Calculated properties

[HSE06] interstitial C near the interface of nitrided SiO2 on 4H-SiC(11-20), 0.9 Å into the amorphous SiO2 from interface 2, bonded to 1 N at charge +2, bonded to 1 H + 1 O + 2 Si at charge -2 (remark: one site in one model; the defect moves or rebonds away from this site): M_tot (spin) for charge state -2 = 0.00 μB, length of the shortest bond formed by the C atom, with H, charge state -2 = 1.088 angstrom, atomic charge of C in the intrinsic atomic orbital basis, charge state -2 = -0.61 e